DFT results

r²SCAN gives the 12 O atoms (those within 4 Å of the defect) at an O vacancy (charge +2; the missing O was bonded to 3 Ga; nearest metals Ga at 2.0 Å, Ga at 2.2 Å, Ga at 2.6 Å, Ga at 3.1 Å and Ga at 3.4 Å) in Ga2O3 with an amorphous structure (remark: not checked against measurements; a learned potential made the glass; without the cell's charged background, about 0.2 eV higher per unit of positive charge) a mean O 1s ΔBE (initial state, same atoms, defective minus defect-free) of 0.36 eV.

r²SCAN predicts that the 11 O atoms (those within 4 Å of the defect) at an O vacancy (charge +2; the missing O was bonded to 1 In, 1 Ga and 2 Zn; nearest metals Ga at 2.3 Å, Zn at 2.3 Å, Zn at 2.5 Å, In at 2.6 Å and Zn at 3.1 Å) in amorphous phase of In-Ga-Zn-O with 3:2:1 cation stoichiometry (remark: not checked against measurements; a learned potential made the glass; without the cell's charged background, about 0.2 eV higher per unit of positive charge) has a mean O 1s ΔBE (initial state, same atoms, defective minus defect-free) of 0.23 eV.

r²SCAN gives the 12 O atoms (those within 4 Å of the defect) at an O vacancy (charge +2; the missing O was bonded to 1 Ga and 2 Zn; nearest metals Zn at 1.7 Å, Ga at 2.6 Å, Zn at 3.1 Å, Zn at 3.2 Å and Ga at 3.3 Å) in gallium zinc oxide (amorphous, 1 Ga per 2 Zn) (remark: not checked against measurements; a learned potential made the glass; without the cell's charged background, about 0.2 eV higher per unit of positive charge) a mean O 1s ΔBE (initial state, same atoms, defective minus defect-free) of -0.01 eV.

r²SCAN predicts that the 11 O atoms (those within 4 Å of the defect) at an O vacancy holding one H (charge +1; as H on metal; the missing O was bonded to 3 In and 1 Ga; nearest metals Ga at 1.9 Å, In at 2.2 Å, In at 2.3 Å, In at 2.7 Å and Zn at 3.0 Å) in amorphous phase of In-Ga-Zn-O with 3:1:2 cation stoichiometry (remark: not checked against measurements; a learned potential made the glass; without the cell's charged background, about 0.2 eV higher per unit of positive charge) has a mean O 1s ΔBE (initial state, same atoms, defective minus defect-free) of 0.09 eV.